Relaxed structures from a DFT study of an O vacancy near the interface of HfSiO4 on Si(001)

They can include metastable forms and reference structures, such as a clean host or a free molecule. Learned potentials proposed many of the starting structures, and made any amorphous part.

A periodic cell (H4Hf19O87Si123, charge +2), relaxed in r2SCAN:
233
Lattice="10.8885 0 0 0 10.8885 0 -1.2979 0.0441 32.6726" pbc="T T T"
O 1.367 4.04 0.004
O 9.456 1.378 0.091
O 3.786 6.954 0.219
Si 0.415 5.31 0.432
Si 4.969 5.785 0.432
Si 8.329 2.479 0.604
Si 5.85 10.33 0.573
Si 2.409 2.94 0.692
Si 7.594 8.684 0.673
Si 10.498 0.281 0.756
Si 2.956 7.937 1.206
Si 9.493 4.215 1.704
Si 6.684 1.317 1.83
Si 6.607 6.878 1.788
Si 3.967 4.176 1.893
Si 1.188 1.456 2.01
Si 9.292 9.599 1.988
Si 4.078 9.72 2.019
Si 1.187 6.802 2.084
Si 8.033 5.5 3.09
Si 5.323 2.739 3.172
Si 2.568 0.091 3.311
Si 10.717 2.871 3.275
Si 5.284 8.123 3.333
Si 10.669 8.226 3.303
Si 7.976 0.068 3.363
Si 2.636 5.457 3.39
Si 6.685 4.133 4.519
Si 3.934 1.461 4.624
Si 9.355 1.48 4.635
Si 9.297 6.834 4.597
Si 1.197 9.58 4.623
Si 1.177 4.141 4.69
Si 3.929 6.849 4.735
Si 6.607 9.574 4.675
Si -0.171 0.081 5.958
Si 5.235 0.06 5.999
Si 2.549 2.772 6.01
Si 7.984 2.809 5.977
Si -0.214 5.513 5.988
Si 5.328 5.456 5.974
Si 2.53 8.233 6.017
Si 7.964 8.187 5.997
Si 6.615 1.432 7.321
Si 3.917 4.14 7.333
Si 1.143 6.872 7.339
Si 9.341 9.595 7.302
Si 1.171 1.409 7.364
Si 9.327 4.152 7.365
Si 6.618 6.836 7.38
Si 3.877 9.598 7.378
Si 7.962 0.049 8.66
Si 2.51 0.053 8.742
Si -0.207 2.773 8.711
Si 5.254 2.776 8.688
Si 2.524 5.505 8.662
Si 7.971 5.488 8.748
Si -0.214 8.234 8.683
Si 5.232 8.21 8.718
Si 9.284 1.404 10.046
Si 1.176 4.154 10.037
Si 3.899 1.434 10.052
Si 6.577 4.126 10.086
Si 3.839 6.855 10.066
Si 9.323 6.889 10.065
Si 1.128 9.563 10.075
Si 6.614 9.586 10.05
Si -0.266 0.029 11.393
Si 5.247 0.063 11.399
Si 7.905 2.728 11.434
Si 2.553 2.811 11.392
Si -0.191 5.522 11.384
Si 5.197 5.499 11.424
Si 2.475 8.198 11.447
Si 7.944 8.221 11.436
Si 1.153 1.412 12.629
Si 9.295 4.152 12.666
Si 3.88 9.59 12.727
Si 3.873 4.152 12.837
Si 1.115 6.842 12.84
Si 6.54 6.869 12.775
Si 9.275 9.587 12.819
Si 6.538 1.384 12.861
Si -0.193 2.779 13.922
Si 2.48 0.073 14.001
Si 7.896 5.435 14.042
Si 5.184 2.766 14.243
Si 2.502 5.5 14.21
Si -0.287 8.202 14.184
Si 5.197 8.271 14.153
Si 7.885 10.887 14.227
Si 9.356 1.478 15.295
Si 1.073 4.066 15.41
Si 9.115 6.851 15.45
Si 1.183 9.609 15.4
Si 3.688 1.408 15.511
Si 6.625 4.11 15.554
Si 3.874 6.895 15.559
Si 6.536 9.529 15.696
Si -0.096 0.232 16.62
Si -0.488 5.309 16.592
Si 5.639 5.891 16.711
Si 8.356 2.994 16.765
Si 2.733 8.544 16.823
Si 4.891 10.805 16.836
Si 2.03 2.487 16.879
Si 7.318 7.571 16.87
O 9.373 4.205 17.254
O 0.915 1.319 17.423
O 3.838 9.655 17.535
H 10.009 10.342 17.608
O 0.333 6.165 17.698
O 5.314 0.845 18.125
O 8.129 2.056 18.052
H 5.285 5.529 18.106
O 2.025 8.238 18.273
O 2.373 3.054 18.357
O 7.573 7.567 18.494
Hf 0.516 7.21 19.304
O 3.06 0.666 19.591
Si 4.69 1.028 19.597
O 9.811 8.587 19.749
O -0.449 0.498 19.794
Hf 8.709 1.761 19.913
Hf 1.413 2.121 19.883
Hf 3.111 9.439 19.871
O 9.725 5.921 19.985
O 4.096 7.767 20.048
O -0.233 3.273 20.094
O 4.987 2.474 20.227
O 4.213 5.082 20.215
O 7.393 0.411 20.285
Hf 8.163 7.318 20.343
O 1.164 9.285 20.288
O 8.206 3.681 20.397
O 1.86 6.342 20.377
Si -0.342 9.889 20.449
O 5.082 10.554 20.472
Si 9.61 4.411 20.667
Si 3.451 6.427 20.716
O 2.575 3.18 21.047
Si 4.106 3.651 20.961
O 7.471 9.001 21.267
Si 6.505 10.374 21.406
O 6.917 6.276 21.65
O 1.26 0.981 21.821
O -0.768 9.954 22.008
O 9.169 1.715 22.098
O 3.041 9.757 22.052
O 9.834 4.725 22.251
O 3.609 6.636 22.298
O 9.189 7.366 22.364
O 4.761 3.926 22.456
Si 2.53 0.313 22.648
O 6.773 0.552 22.638
O 5.595 9.233 22.627
O 3.727 1.333 22.896
Si 7.846 1.677 23.105
Hf -0.343 0.468 23.215
Si 9.541 6.008 23.201
Hf 7.215 8.002 23.165
O 7.076 3.077 23.349
Hf 6.401 5.089 23.273
Hf 4.015 8.202 23.392
O 5.625 6.975 23.944
O 1.894 7.935 23.928
O 1.681 0.038 24.024
O 8.126 5.854 24.023
Hf 4.603 2.632 24.096
O -0.072 6.083 24.179
O 8.742 1.016 24.335
O 7.671 9.099 24.683
Si 1.235 6.737 24.839
O -0.436 10.001 24.82
O 5.673 1.269 24.992
O 5.559 4.404 25.149
O 2.389 5.639 25.175
O 3.06 3.087 25.263
O 3.637 9.07 25.395
Hf 1.428 9.397 25.484
Hf 8.686 10.32 25.73
Si 2.545 4.342 26.135
O 0.845 7.614 26.151
Si 5.777 1.071 26.566
O 1.077 4.154 26.848
O 9.795 1.127 26.883
Si 4.27 9.284 26.895
O 7.294 0.577 26.954
O 4.775 10.806 27.01
Hf 5.691 4.412 27.131
O 1.116 10.461 27.138
O 5.516 8.294 27.242
O 5.578 2.491 27.285
O 3.572 4.583 27.411
O 8.905 9.203 27.379
Si 0.194 0.697 27.71
O 7.627 4.647 27.666
O 3.133 9.061 28.01
O 1.216 1.865 28.289
Hf 8.367 1.055 28.608
Hf 0.642 3.941 28.681
O 5.156 6.128 28.659
Si 5.722 7.661 28.74
O 9.586 3.117 28.805
Si 8.651 4.503 28.892
Si 8.422 8.871 28.871
O -0.911 5.513 28.964
O 7.337 7.673 29.014
O -0.602 0.314 29.117
O 3.645 0.717 29.244
Si 2.352 1.572 29.538
O 1.632 5.606 29.513
O 7.899 10.249 29.538
O 5.263 3.762 29.598
Hf 3.705 4.976 29.658
O -1.083 8.452 29.726
O 7.194 2.042 29.751
O 2.397 3.194 29.832
O 4.915 8.467 29.884
Hf 3.341 9.69 29.954
Hf 0.166 6.87 30.137
O 7.783 4.507 30.271
Si 6.596 3.368 30.419
O 1.556 0.51 30.518
O 1.44 8.586 30.474
Hf 0.054 10.076 30.618
O 3.941 5.404 31.552
O -0.734 6.292 31.74
O 3.923 10.338 31.761
O 6.26 3.154 31.976
H 6.735 8.383 31.967
O -0.88 10.424 32.237
H 1.793 2.278 32.257

A periodic cell (H4Hf19O87Si123, charge -1, net moment 1 μB), relaxed in r2SCAN:
233
Lattice="10.8885 0 0 0 10.8885 0 -1.2979 0.0441 32.6726" pbc="T T T"
O 9.245 1.435 0.112
O 1.125 3.992 0.063
Si 4.642 5.88 0.319
Si 2.374 8.119 0.446
Si 0.205 5.303 0.469
Si 5.606 10.286 0.489
Si 8.105 2.511 0.618
Si 10.318 0.344 0.713
Si 2.205 2.938 0.738
Si 7.393 8.692 0.655
Si 9.274 4.233 1.716
Si 6.312 6.927 1.744
Si 6.453 1.298 1.764
Si 3.765 9.531 1.799
Si 3.768 4.24 1.854
Si 9.131 9.614 1.927
Si 0.99 1.455 2.044
Si 1.093 6.883 1.975
Si 7.791 5.533 3.04
Si 5.139 2.766 3.11
Si 2.424 0.026 3.2
Si 10.521 8.224 3.225
Si 7.801 0.087 3.301
Si 10.527 2.902 3.281
Si 2.444 5.538 3.331
Si 5.05 8.206 3.273
Si 3.763 1.437 4.538
Si 6.506 4.139 4.489
Si 9.124 6.856 4.529
Si 9.18 1.484 4.611
Si 1.035 4.182 4.648
Si 1.037 9.579 4.572
Si 6.438 9.583 4.617
Si 3.769 6.879 4.697
Si 5.092 0.084 5.948
Si 10.571 0.086 5.917
Si 2.399 2.77 5.943
Si 5.166 5.478 5.936
Si 10.514 5.539 5.938
Si 7.816 8.214 5.946
Si 7.825 2.824 5.951
Si 2.374 8.247 5.988
Si 1.039 1.415 7.323
Si 6.471 1.438 7.299
Si 3.777 4.134 7.29
Si 9.194 4.164 7.33
Si 6.488 6.846 7.339
Si 0.997 6.88 7.312
Si 3.743 9.612 7.339
Si 9.207 9.594 7.272
Si 7.84 0.056 8.629
Si 2.394 5.505 8.622
Si 2.389 0.07 8.706
Si -0.326 2.786 8.672
Si 5.127 2.791 8.662
Si 7.85 5.505 8.712
Si -0.339 8.247 8.661
Si 5.111 8.224 8.678
Si 3.787 1.439 10.032
Si 9.179 1.408 10.015
Si 1.067 4.151 10.016
Si 3.731 6.853 10.028
Si 9.213 6.892 10.046
Si 1.025 9.569 10.049
Si 6.504 9.585 10.029
Si 6.473 4.131 10.06
Si -0.354 0.044 11.363
Si 5.148 0.072 11.372
Si 7.815 2.736 11.404
Si 2.454 2.816 11.375
Si -0.29 5.524 11.358
Si 5.103 5.51 11.391
Si 2.385 8.202 11.412
Si 7.848 8.226 11.414
Si 1.071 1.408 12.624
Si 9.217 4.145 12.654
Si 3.798 9.588 12.709
Si 6.457 1.386 12.837
Si 3.799 4.153 12.816
Si 1.037 6.837 12.812
Si 6.462 6.86 12.759
Si 9.2 9.593 12.792
Si -0.259 2.786 13.911
Si 2.409 0.069 13.986
Si 7.823 5.425 14.023
Si -0.351 8.206 14.148
Si 5.142 8.278 14.118
Si 5.125 2.774 14.227
Si 2.438 5.505 14.184
Si 7.819 10.896 14.199
Si 9.293 1.48 15.286
Si 1.036 4.054 15.406
Si 9.064 6.843 15.413
Si 1.125 9.593 15.395
Si 3.641 1.399 15.494
Si 3.835 6.901 15.524
Si 6.586 4.092 15.568
Si 6.501 9.508 15.672
Si -0.152 0.225 16.595
Si -0.521 5.319 16.555
Si 5.601 5.901 16.687
Si 8.342 2.989 16.795
Si 2.718 8.546 16.796
Si 4.879 10.804 16.804
Si 1.994 2.461 16.875
Si 7.306 7.556 16.871
O 9.343 4.23 17.248
O 0.875 1.298 17.387
O 3.827 9.658 17.529
H 9.954 10.373 17.617
O 0.299 6.194 17.661
O 5.353 0.817 18.105
O 8.21 2.078 18.123
H 5.213 5.549 18.076
O 2.074 8.208 18.275
O 2.373 2.981 18.37
O 7.628 7.54 18.495
Hf 0.588 7.16 19.294
O 3.157 0.633 19.633
Si 4.791 0.987 19.603
O 9.923 8.556 19.779
O -0.303 0.447 19.859
Hf 3.2 9.399 19.85
Hf 8.846 1.727 19.963
Hf 1.523 2.081 19.962
O 9.815 5.873 20.011
O -0.118 3.243 20.148
O 4.16 7.719 20.074
O 5.101 2.431 20.236
O 7.526 0.381 20.31
O 4.338 5.031 20.252
O 1.95 6.239 20.312
Hf 8.251 7.282 20.343
O 1.285 9.214 20.344
O 8.327 3.63 20.498
Si -0.216 9.834 20.516
O 5.216 10.522 20.467
Si 9.726 4.38 20.73
Si 3.521 6.359 20.721
Si 4.246 3.603 21.007
O 2.709 3.144 21.092
O 7.611 8.973 21.27
Si 6.634 10.345 21.434
O 7.062 6.219 21.658
O 1.402 0.933 21.917
O 9.348 1.639 22.147
O 3.187 9.735 22.058
O -0.608 9.883 22.082
O 10 4.723 22.3
O 3.632 6.568 22.304
O 9.309 7.347 22.36
O 4.923 3.865 22.494
O 5.751 9.22 22.612
Si 2.689 0.269 22.725
O 6.935 0.523 22.666
O 3.874 1.312 22.936
Si 8.032 1.62 23.157
Si 9.683 6.02 23.227
Hf 7.361 7.985 23.191
Hf -0.16 0.364 23.333
Hf 6.569 5.029 23.317
Hf 4.139 8.175 23.325
O 7.301 3.045 23.402
O 5.753 6.936 23.895
O 2.095 7.958 24.028
O 8.271 5.855 24.053
O 1.885 10.861 24.121
Hf 4.697 2.621 24.18
O 0.055 6.164 24.206
O 8.916 0.933 24.389
O 7.883 9.067 24.697
Si 1.376 6.771 24.889
O 5.776 1.234 25.027
O -0.195 9.975 24.979
O 5.688 4.368 25.174
O 2.472 5.606 25.19
O 3.992 9.139 25.212
O 3.129 3.068 25.305
Hf 1.774 9.384 25.738
Hf 8.904 10.244 25.839
Si 2.61 4.33 26.18
O 1.022 7.62 26.224
Si 5.965 1.043 26.597
Si 4.563 9.23 26.736
O 1.155 4.169 26.91
O 7.476 0.567 26.981
O -1.011 1.08 27.011
O 5.748 8.187 27.11
O 5.038 10.725 27.083
Hf 5.797 4.392 27.208
O 5.715 2.46 27.294
O 1.24 10.524 27.277
O 3.666 4.58 27.419
O 9.078 9.115 27.47
O 3.218 9.02 27.598
O 7.712 4.686 27.75
Si 0.254 0.679 27.884
O 1.184 1.926 28.427
O 5.26 6.126 28.629
Hf 8.459 1.009 28.728
Si 5.893 7.627 28.653
Hf 0.671 4.02 28.759
O 9.633 3.144 28.889
Si 8.73 4.547 29.004
O 7.478 7.617 29.039
Si 8.588 8.818 28.978
O 3.58 0.767 29.11
O -0.825 5.54 29.096
O -0.529 0.226 29.262
O 5.326 3.783 29.516
O 7.923 10.183 29.539
Si 2.359 1.633 29.62
O 1.705 5.649 29.568
O 5 8.531 29.636
Hf 3.743 5.01 29.655
Hf 3.419 9.71 29.728
O 7.216 2.017 29.793
O 2.477 3.252 29.884
O -0.964 8.449 29.906
O 1.676 8.689 30.113
O 7.797 4.49 30.34
Si 6.603 3.358 30.421
Hf 0.342 6.94 30.461
O 1.614 0.634 30.671
Hf 0.257 10.049 30.857
O 3.935 5.439 31.538
O 3.895 10.255 31.584
O -0.936 6.185 31.736
O 6.113 3.177 31.937
H 6.528 8.366 31.951
O -1.054 10.683 32.113
H 1.599 2.295 32.3
O 2.047 6.883 32.444

A periodic cell (H4Hf19O87Si123, charge +1, net moment 1 μB), relaxed in r2SCAN:
233
Lattice="10.8885 0 0 0 10.8885 0 -1.2979 0.0441 32.6726" pbc="T T T"
O 9.244 1.446 0.114
O 1.127 3.995 0.056
Si 4.66 5.888 0.31
Si 0.214 5.312 0.447
Si 2.391 8.135 0.432
Si 5.605 10.286 0.474
Si 8.104 2.524 0.607
Si 7.401 8.699 0.63
Si 10.316 0.35 0.7
Si 2.212 2.942 0.717
Si 6.453 1.302 1.745
Si 9.284 4.242 1.698
Si 6.329 6.934 1.728
Si 3.775 4.244 1.835
Si 3.771 9.534 1.796
Si 9.13 9.619 1.91
Si 0.996 1.46 2.025
Si 1.103 6.895 1.954
Si 7.8 5.541 3.023
Si 5.141 2.77 3.091
Si 2.429 0.033 3.186
Si 10.525 8.228 3.204
Si 7.801 0.092 3.281
Si 10.532 2.908 3.261
Si 2.447 5.541 3.308
Si 5.063 8.21 3.257
Si 3.765 1.443 4.517
Si 6.51 4.143 4.462
Si 9.13 6.862 4.508
Si 1.039 9.583 4.547
Si 9.184 1.487 4.583
Si 1.04 4.187 4.624
Si 6.444 9.586 4.596
Si 3.774 6.88 4.668
Si 5.094 0.086 5.932
Si 10.572 0.088 5.9
Si 2.402 2.776 5.928
Si 7.826 2.828 5.931
Si 5.17 5.48 5.918
Si 10.518 5.542 5.922
Si 7.821 8.218 5.932
Si 2.378 8.25 5.967
Si 1.04 1.418 7.298
Si 6.475 1.44 7.274
Si 3.781 4.138 7.268
Si 9.196 4.165 7.306
Si 6.491 6.849 7.315
Si 1.003 6.882 7.288
Si 3.746 9.613 7.314
Si 9.21 9.597 7.252
Si 7.841 0.058 8.622
Si 2.397 5.509 8.616
Si 2.389 0.07 8.696
Si -0.325 2.786 8.664
Si 5.128 2.792 8.654
Si 7.849 5.505 8.703
Si -0.336 8.248 8.652
Si 5.113 8.226 8.67
Si 3.786 1.437 10.015
Si 9.18 1.408 10.002
Si 6.474 4.131 10.045
Si 1.068 4.151 10
Si 3.735 6.855 10.015
Si 9.216 6.89 10.028
Si 1.029 9.569 10.034
Si 6.504 9.587 10.013
Si -0.355 0.041 11.369
Si 5.145 0.071 11.378
Si 7.816 2.735 11.408
Si 2.454 2.817 11.382
Si -0.289 5.522 11.362
Si 5.102 5.506 11.397
Si 2.387 8.204 11.419
Si 7.848 8.225 11.415
Si 1.071 1.405 12.624
Si 9.217 4.145 12.651
Si 3.8 9.585 12.711
Si 6.455 1.386 12.833
Si 3.799 4.151 12.818
Si 1.04 6.833 12.809
Si 6.46 6.859 12.754
Si 9.198 9.587 12.788
Si -0.263 2.784 13.941
Si 2.408 0.068 14.016
Si 7.823 5.423 14.049
Si 5.138 8.27 14.145
Si 5.124 2.775 14.244
Si 2.438 5.504 14.205
Si -0.351 8.198 14.159
Si 7.813 10.89 14.205
Si 9.282 1.464 15.291
Si 1.039 4.054 15.421
Si 9.064 6.845 15.425
Si 1.119 9.577 15.401
Si 3.647 1.405 15.508
Si 6.581 4.092 15.586
Si 3.829 6.894 15.551
Si 6.503 9.511 15.681
Si -0.171 0.202 16.605
Si -0.516 5.326 16.594
Si 5.595 5.894 16.723
Si 8.345 2.975 16.827
Si 2.709 8.549 16.839
Si 4.878 10.805 16.832
Si 1.984 2.451 16.912
Si 7.307 7.556 16.907
O 9.343 4.224 17.246
O 0.866 1.28 17.341
O 3.829 9.657 17.506
H 9.942 10.356 17.634
O 0.303 6.211 17.671
O 5.351 0.812 18.123
O 8.223 2.053 18.133
H 5.212 5.536 18.11
O 2.048 8.232 18.297
O 2.348 2.962 18.398
O 7.63 7.54 18.511
Hf 0.583 7.165 19.336
O 3.151 0.631 19.643
Si 4.786 0.987 19.627
O 9.914 8.56 19.796
O -0.298 0.439 19.875
Hf 8.848 1.711 20.002
Hf 1.527 2.091 20.046
O 9.817 5.872 20.02
Hf 3.195 9.411 19.957
O 4.16 7.723 20.058
O 5.097 2.436 20.241
O -0.112 3.247 20.175
O 7.512 0.378 20.325
O 4.349 5.035 20.254
O 1.96 6.238 20.315
Hf 8.246 7.279 20.384
O 1.27 9.186 20.393
O 8.328 3.626 20.488
Si -0.226 9.829 20.548
O 5.205 10.524 20.494
Si 9.72 4.38 20.746
Si 3.533 6.364 20.725
Si 4.264 3.615 21.026
O 2.722 3.167 21.128
O 7.606 8.974 21.292
Si 6.628 10.344 21.464
O 7.061 6.216 21.671
O 1.408 0.934 21.938
O 3.181 9.74 22.088
O -0.62 9.891 22.11
O 9.344 1.639 22.154
O 9.979 4.721 22.316
O 3.643 6.581 22.303
O 9.311 7.347 22.362
O 4.94 3.87 22.506
O 5.744 9.22 22.633
O 6.933 0.531 22.684
Si 2.69 0.277 22.764
O 3.879 1.316 22.941
Si 8.034 1.624 23.175
Si 9.684 6.026 23.242
Hf 7.363 7.985 23.22
Hf 6.578 5.022 23.349
Hf -0.163 0.363 23.37
O 7.322 3.057 23.416
Hf 4.152 8.162 23.368
O 5.755 6.936 23.923
O 2.103 7.962 24.046
O 8.271 5.883 24.07
Hf 4.687 2.628 24.198
O 0.062 6.169 24.207
O 1.881 10.873 24.151
O 8.923 0.94 24.401
O 7.874 9.085 24.707
Si 1.381 6.771 24.899
O 5.768 1.242 25.035
O -0.199 9.973 25
O 5.68 4.369 25.178
O 2.478 5.606 25.19
O 3.99 9.154 25.227
O 3.116 3.063 25.313
Hf 1.772 9.379 25.768
Hf 8.897 10.25 25.86
Si 2.6 4.329 26.183
O 1.024 7.612 26.239
Si 5.959 1.052 26.607
Si 4.564 9.243 26.748
O 1.14 4.173 26.902
O 7.47 0.577 26.984
O -1.019 1.083 27.015
O 5.744 8.197 27.122
O 5.033 10.736 27.099
Hf 5.788 4.401 27.217
O 5.712 2.47 27.302
O 1.215 10.5 27.315
O 3.652 4.577 27.425
O 9.056 9.115 27.48
O 3.213 9.026 27.603
O 7.702 4.703 27.747
Si 0.24 0.681 27.893
O 1.18 1.928 28.421
O 5.242 6.132 28.628
Hf 8.443 1.025 28.734
Hf 0.663 4.018 28.748
Si 5.876 7.631 28.664
O 9.624 3.162 28.885
Si 8.72 4.564 28.997
Si 8.556 8.831 28.986
O 3.577 0.768 29.111
O -0.835 5.56 29.081
O 7.457 7.624 29.062
O -0.55 0.25 29.276
O 5.32 3.795 29.515
O 7.899 10.2 29.543
Si 2.355 1.635 29.613
Hf 3.731 5.012 29.647
O 1.693 5.651 29.558
O 4.976 8.531 29.647
Hf 3.397 9.71 29.716
O 7.213 2.034 29.811
O 2.467 3.254 29.883
O -0.989 8.464 29.907
O 1.649 8.68 30.103
O 7.793 4.513 30.339
Si 6.599 3.38 30.421
Hf 0.308 6.94 30.398
O 1.609 0.629 30.661
Hf 0.247 10.053 30.843
O 3.94 5.439 31.536
O 3.874 10.254 31.583
O -0.928 6.196 31.722
O 6.11 3.204 31.941
H 6.542 8.369 31.932
O -1.06 10.68 32.113
H 1.604 2.292 32.285
O 2.083 6.907 32.474

A periodic cell (H4Hf19O87Si123), relaxed in r2SCAN:
233
Lattice="10.8885 0 0 0 10.8885 0 -1.2979 0.0441 32.6726" pbc="T T T"
O 9.248 1.441 0.113
O 1.13 3.996 0.06
Si 4.655 5.886 0.315
Si 2.385 8.129 0.439
Si 0.213 5.309 0.46
Si 5.611 10.289 0.483
Si 8.108 2.518 0.614
Si 7.402 8.697 0.643
Si 10.321 0.348 0.706
Si 2.213 2.943 0.727
Si 9.282 4.239 1.707
Si 6.325 6.933 1.735
Si 6.457 1.302 1.757
Si 3.776 4.244 1.845
Si 3.773 9.535 1.797
Si 9.137 9.618 1.918
Si 0.998 1.46 2.033
Si 1.102 6.891 1.965
Si 7.799 5.539 3.03
Si 5.144 2.771 3.101
Si 2.431 0.032 3.192
Si 10.528 8.228 3.214
Si 7.807 0.091 3.29
Si 10.535 2.906 3.27
Si 2.45 5.542 3.319
Si 5.061 8.211 3.263
Si 3.768 1.443 4.528
Si 6.512 4.144 4.476
Si 9.131 6.862 4.517
Si 9.187 1.487 4.596
Si 1.042 4.187 4.635
Si 1.043 9.584 4.559
Si 6.446 9.587 4.607
Si 3.776 6.883 4.681
Si 5.098 0.087 5.938
Si 10.577 0.09 5.908
Si 2.404 2.777 5.934
Si 7.831 2.827 5.939
Si 5.172 5.483 5.925
Si 10.521 5.542 5.928
Si 7.823 8.219 5.937
Si 2.381 8.251 5.975
Si 1.043 1.421 7.312
Si 6.477 1.443 7.287
Si 3.782 4.14 7.279
Si 9.199 4.168 7.318
Si 1.004 6.884 7.299
Si 6.493 6.852 7.328
Si 3.749 9.616 7.328
Si 9.212 9.599 7.262
Si 7.844 0.061 8.625
Si 2.399 5.51 8.619
Si 2.393 0.073 8.701
Si -0.323 2.79 8.668
Si 5.132 2.795 8.656
Si 7.853 5.508 8.707
Si 5.116 8.229 8.674
Si -0.333 8.25 8.655
Si 3.79 1.444 10.025
Si 9.182 1.412 10.012
Si 1.07 4.155 10.011
Si 3.735 6.858 10.024
Si 9.218 6.894 10.039
Si 1.028 9.573 10.044
Si 6.508 9.591 10.024
Si 6.475 4.136 10.054
Si -0.352 0.047 11.369
Si 5.151 0.076 11.377
Si 7.817 2.74 11.409
Si 2.458 2.82 11.38
Si -0.287 5.527 11.364
Si 5.104 5.511 11.396
Si 2.387 8.207 11.418
Si 7.853 8.23 11.417
Si 1.073 1.413 12.631
Si 9.218 4.148 12.659
Si 3.801 9.591 12.714
Si 6.458 1.391 12.842
Si 3.8 4.157 12.824
Si 1.04 6.84 12.817
Si 6.464 6.862 12.76
Si 9.202 9.595 12.797
Si -0.259 2.788 13.934
Si 2.412 0.071 14.007
Si 7.823 5.427 14.044
Si 5.142 8.277 14.137
Si 5.125 2.779 14.243
Si 2.438 5.506 14.203
Si -0.35 8.207 14.161
Si 7.819 10.898 14.209
Si 9.29 1.477 15.302
Si 1.035 4.06 15.427
Si 9.066 6.847 15.43
Si 1.126 9.588 15.407
Si 3.647 1.404 15.512
Si 3.834 6.899 15.546
Si 6.582 4.096 15.589
Si 6.502 9.516 15.685
Si -0.157 0.217 16.611
Si -0.52 5.328 16.586
Si 5.601 5.904 16.717
Si 8.344 2.988 16.821
Si 2.717 8.549 16.827
Si 4.881 10.807 16.826
Si 1.993 2.46 16.901
Si 7.308 7.564 16.897
O 9.338 4.236 17.261
O 0.872 1.295 17.376
O 3.832 9.658 17.528
H 9.951 10.367 17.634
O 0.304 6.208 17.675
O 5.356 0.817 18.121
O 8.22 2.068 18.137
H 5.219 5.553 18.107
O 2.064 8.224 18.296
O 2.367 2.975 18.392
O 7.632 7.543 18.511
Hf 0.589 7.164 19.325
O 3.159 0.633 19.645
Si 4.793 0.988 19.622
O 9.923 8.56 19.794
O -0.295 0.444 19.873
Hf 3.201 9.406 19.91
Hf 8.852 1.721 19.989
Hf 1.529 2.087 20.01
O 9.82 5.874 20.023
O 4.166 7.721 20.071
O 5.104 2.434 20.245
O -0.111 3.246 20.167
O 7.525 0.38 20.323
O 4.348 5.033 20.258
O 1.961 6.239 20.32
Hf 8.253 7.281 20.37
O 1.282 9.2 20.378
O 8.332 3.629 20.501
Si -0.217 9.833 20.539
O 5.216 10.524 20.486
Si 9.728 4.381 20.745
Si 3.532 6.362 20.729
Si 4.259 3.61 21.023
O 2.72 3.156 21.117
O 7.614 8.974 21.287
Si 6.637 10.345 21.454
O 7.065 6.22 21.67
O 1.41 0.934 21.932
O 3.19 9.738 22.077
O -0.611 9.889 22.103
O 9.352 1.64 22.157
O 9.996 4.723 22.314
O 3.645 6.574 22.309
O 9.315 7.348 22.367
O 4.936 3.869 22.505
O 5.753 9.221 22.628
Si 2.696 0.274 22.748
O 6.94 0.528 22.681
O 3.884 1.314 22.943
Si 8.039 1.623 23.172
Si 9.688 6.023 23.241
Hf 7.368 7.986 23.211
Hf 6.577 5.027 23.338
Hf -0.155 0.366 23.357
O 7.315 3.05 23.415
Hf 4.151 8.169 23.351
O 5.76 6.937 23.915
O 2.104 7.96 24.041
O 8.276 5.869 24.066
O 1.889 10.867 24.14
Hf 4.701 2.623 24.194
O 0.063 6.168 24.213
O 8.925 0.938 24.401
O 7.884 9.077 24.708
Si 1.385 6.771 24.899
O 5.781 1.236 25.035
O -0.19 9.975 24.995
O 5.69 4.37 25.181
O 2.481 5.605 25.193
O 3.997 9.147 25.224
O 3.131 3.065 25.313
Hf 1.78 9.382 25.757
Hf 8.907 10.247 25.855
Si 2.612 4.329 26.185
O 1.031 7.616 26.236
Si 5.969 1.047 26.607
Si 4.571 9.236 26.747
O 1.155 4.17 26.91
O 7.48 0.571 26.988
O -1.009 1.081 27.018
O 5.755 8.193 27.12
O 5.041 10.731 27.096
Hf 5.8 4.397 27.217
O 5.72 2.465 27.302
O 1.236 10.512 27.3
O 3.666 4.58 27.425
O 9.075 9.114 27.479
O 3.224 9.022 27.605
O 7.714 4.695 27.753
Si 0.254 0.68 27.893
O 1.188 1.928 28.428
O 5.258 6.13 28.632
Hf 8.458 1.016 28.736
Si 5.892 7.629 28.662
Hf 0.673 4.019 28.757
O 9.635 3.152 28.892
Si 8.732 4.556 29.006
Si 8.58 8.823 28.986
O 3.585 0.768 29.114
O -0.823 5.549 29.095
O 7.475 7.62 29.054
O -0.532 0.237 29.273
O 5.33 3.79 29.517
O 7.919 10.19 29.545
Si 2.363 1.634 29.62
O 1.706 5.65 29.566
O 4.997 8.532 29.645
Hf 3.743 5.012 29.653
Hf 3.416 9.71 29.724
O 7.22 2.024 29.805
O 2.479 3.254 29.887
O -0.967 8.456 29.909
O 1.67 8.686 30.111
O 7.801 4.5 30.344
Si 6.606 3.369 30.423
Hf 0.333 6.941 30.436
O 1.617 0.633 30.67
Hf 0.26 10.051 30.854
O 3.943 5.441 31.538
O 3.892 10.257 31.585
O -0.93 6.193 31.732
O 6.114 3.189 31.941
H 6.541 8.37 31.942
O -1.051 10.684 32.114
H 1.607 2.298 32.291
O 2.066 6.894 32.457
